Calculated properties

wurtzite AlN [P63mc], O on N's site next to Y on Al's site, charge 0, spin 1/2, about C1 symmetry, nucleus: Al with 4 N at 1.85 to 1.90 Å, 5.37 Å from the atom with the most spin / r2SCAN on HSE06 geometries (remark: this charge is never the stable one; the isotropic part lacks core polarization) / ²⁷Al isotropic hyperfine coupling constant 15.3 MHz / axial part b of the aluminum-27 hyperfine interaction (A∥ = A_iso + 2b) 0.75 MHz
alpha-alumina [R-3c], complex formed by a Ge dopant on an Al site and a Mg dopant on an Al site, charge -1, spin 1/2, about C3 symmetry, nucleus: Al with 6 O at 1.83 to 1.99 Å, 2.83 Å from the atom with the most spin, mean of 3 alike / DD-PBE0 on HSE06 geometries (remark: this charge is never the stable one; the isotropic part lacks core polarization) / ²⁷Al isotropic hyperfine coupling constant -4.48 MHz / axial part b of the aluminum-27 hyperfine interaction (A∥ = A_iso + 2b) 0.49 MHz